DFT results

HSE06 predicts that the S_C defect in cubic C (Fd-3m) (charge -1, spin 1/2, about C2v symmetry, nucleus: C with 4 C at 1.53 to 1.58 Å, 2.67 Å from the atom with the most spin, mean of 2 alike) (remark: probably depends on the cell's size) has an isotropic ¹³C hyperfine coupling a of 73.2 MHz, an axial ¹³C hyperfine coupling b (A∥ = a + 2b) of 0.56 MHz, a net spin on the atom (in its Voronoi cell) of 0.015 electrons, a net s spin on the atom (in its PAW sphere) of 0.009 electrons and a net p spin on the atom (in its PAW sphere) of 0.003 electrons.